Simulation summary

surface reaction WOCl4* + H* ⟶ WOCl3* + HCl* on the W(110) slab / rev-vdW-DF2 (remark: this method puts whole depositions too far uphill) / reaction energy (each species adsorbed separately) 1.15 eV
PtSi(201) surface (space group Pnma), outer planes as cut: Pt/Si/Pt/Si at depths of 0.0/0.1/0.3/0.6 Å, axes: 5.7 × 3.6 × 6.0 Å / RPBE//rev-vdW-DF2 (remark: not checked against measurements) / surface energy 1.11 J/m²
alpha-quartz SiO2 (space group P3_221), substitutional Pt on the Si site, lowest-energy configuration for each charge state / DD-r²SCAN (remark: the spin is unsure; not checked against measurements) / transition level above valence band (+1/0) 2.58 eV / pressure coefficient of the transition level's height above the valence band (+1/0) 172 meV/GPa / pressure coefficient of the transition level's depth below the conduction band (+1/0) -43 meV/GPa
β-Si3N4, substitutional Ca on the Si site / r²SCAN with HSE06 band edges (remark: such peaks were too low in GaN) / emission peak if radiative (electron capture at charge -1) 2.53 eV